1. N_O defect in a-In-Zn-O (In/Zn = 5/1), at an O site with original bond lengths of 1.86 and 1.98 Å (Zn–O) and 2.04 Å (In–O), EF at the CBM, relative to ½N2 and ½O2: HISS (remark: a learned potential made the glass; not checked against measurements, and a related check on crystals missed; a single hole may be bound too weakly; one site in one model) formation energy (charge 0) 4.40 eV
2. cyclo[CH(SiH2)CHCHCHCH] adsorbed on Si-terminated C54-TiSi2(111): r²SCAN+rVV10//rev-vdW-DF2 (remark: the same calculation in rev-vdW-DF2 missed its lab check) formation energy (against SiH4(g), CH4(g) and H2(g)) 6.02 eV
3. amorphous indium gallium oxide (In:Ga = 2:1 in atomic ratio) with interstitial oxygen, at a site where it rests at charge 0 as a peroxide ion, with O bonded to In at 2.14 Å, In at 2.15 Å, and O bonded to In at 2.27 Å, In at 2.28 Å, In at 2.63 Å, Fermi level at the conduction band minimum, against ½O2: r2SCAN (remark: a learned potential made the glass; not checked against measurements, and a related check on crystals missed; one site in one model) formation energy (charge -2) -0.42 eV
4. atomic O on O-precovered Ir(111) (5.8 O/nm²), 1.03 nm² of surface per periodic cell: RPBE//rev-vdW-DF2 (remark: the same calculation in rev-vdW-DF2 missed its lab check on clean surfaces) formation energy (against H2O(g) and H2(g)) 1.32 eV, change in adsorption energy from the clean surface (positive if weaker) 0.47 eV
5. nitrogen substituting for oxygen in amorphous indium gallium zinc oxide (In:Ga:Zn = 2:1:3), O site originally coordinated by Ga (1.89 Å) and two In (2.09, 2.19 Å), EF at the CBM, referenced to ½N2 and ½O2: HSE06 (relaxed in HSE06) (remark: a learned potential made the glass; not checked against measurements, and a related check on crystals missed; one site in one model; may include the glass's own relaxation) formation energy (charge +1) 4.78 eV, formation energy (charge 0) 4.45 eV, formation energy (charge -1) 4.10 eV
6. interstitial O in amorphous InGaZnO4, at a site where it rests at charge 0 as a peroxide ion, with O bonded to Ga at 1.91 Å, In at 2.63 Å, and O bonded to In at 2.17 Å, In at 2.24 Å, Fermi level at the conduction band minimum, against ½O2: HISS (remark: a learned potential made the glass; not checked against measurements, and a related check on crystals missed; one site in one model; includes a lasting rearrangement of the glass) formation energy (charge -2) -2.31 eV
7. F on O's site in amorphous In-Ga-Zn oxide (In:Ga:Zn = 5:1:6), mean over sites, Fermi level at the conduction band minimum, against ½F2 and ½O2: DD-PBE0 (remark: a learned potential made the glass; not checked against measurements; some sites trap no further electrons) formation energy (charge +1) -0.98 eV
8. surface-bound Al(CH3CH(CH2)CH3)Cl on the aluminum/iridium-terminated (110) facet of IrAl: rev-vdW-DF2 (remark: this method missed its lab check) formation energy (against Al(s), CH4(g), HCl(g) and H2(g)) -0.64 eV
9. Mo(CO)2 adsorbed on N-precovered Mo(110) with 10.7 N atoms per nm², 1.12 nm² of surface per periodic cell: optB88-vdW//rev-vdW-DF2 (remark: the same calculation in rev-vdW-DF2 missed its lab check on clean surfaces; the surface itself rearranges; the layer has a lower arrangement that the search missed) formation energy (against Mo(s), CH4(g), H2O(g) and H2(g)) 2.88 eV, change in adsorption energy from the clean surface (positive if weaker) 1.01 eV
10. Ta(NH)Br5 adsorbed on N-terminated ε-TaN(10-11): rev-vdW-DF2 (remark: this method missed its lab check; some starts fell apart, so it may be short-lived) formation energy (against Ta(s), HBr(g), NH3(g) and H2(g)) -8.60 eV
11. BCl adsorbed on W(110): RPBE//rev-vdW-DF2 (remark: the same calculation in rev-vdW-DF2 missed its lab check) formation energy (against BH3(g), HCl(g) and H2(g)) -2.20 eV
12. B2 on the Al/Rh-terminated (110) surface of RhAl: optB88-vdW//rev-vdW-DF2 (remark: the same calculation in rev-vdW-DF2 missed its lab check) formation energy (against BH3(g) and H2(g)) -0.38 eV